Simulation summary

DFT-r2SCAN run on low-density amorphous InGaZnO4 (5.53 g/cm³), O atom (neighbours Ga at 1.88 Å (which has 4 O), Ga at 1.91 Å (4 O), Zn at 2.06 Å (4 O), Zn at 2.40 Å (4 O); 2.29 Å from the defect) at an O vacancy (charge 0; the missing O was bonded to 1 In, 1 Ga and 1 Zn; nearest metals Zn at 2.2 Å, In at 2.2 Å, Ga at 2.6 Å, Zn at 3.2 Å and Zn at 3.3 Å) (remark: such values missed their lab check; a learned potential made the glass; it may ionize in a larger cell) finished: C_Q(¹⁷O) = 2.70 MHz, asymmetry ηQ of the quadrupole coupling tensor = 0.14